With r2SCAN+rVV10, we obtain for LiHgAsS4 [No. 82] a total magnetic moment per atom of 0.00 μ_B/atom.
With HSE, we obtain for Rb2BaSnTe4 [I-42m] a calculated bandgap of 1.77 eV.
With GGA-PBEsol, we obtain for the Ti3VN3(1 0 1) surface [No. 8] a surface energy γ of 1.96 J m-2.
Calculations on BiS2 (bismuth disulfide) [No. 12] with r2SCAN+rVV10 yield an average volume per atom of 26.7 Å³ per atom.
With r²SCAN, we obtain for the AlSnF5(0 0 1) surface [No. 14] an ionization energy of 6.91 eV.
Calculations on Ba3WN4 [No. 217] with G0W0 from r2SCAN yield a calculated minimum direct G0W0 band gap without excitonic effects of 3.00 eV.
Calculations on Li4B3C5 [No. 187] with phonons alone in r2SCAN, at 300 K yield an electron λ_mfp (300 K, r2SCAN) of 39.2 nm.
Calculations on Nb4MoGaAl2 [No. 140] with anisotropic Eliashberg theory in r2SCAN yield an anisotropic Eliashberg T_c (r2SCAN, with any spin-orbit correction) of 0.7 K.